{"compound": "Cu-doped (11-24)[1-100] symmetric tilt GB in hcp Ru", "system": "solute coverage of one atom per 0.65 nm²", "method": "r²SCAN", "remark": "not checked against measurements; the host has moments that may be an artifact", "solute energy at the most stable free-surface site on either side of the fracture, relative to substitutional solution in bulk Ru (negative = segregates) [eV]": -1.51}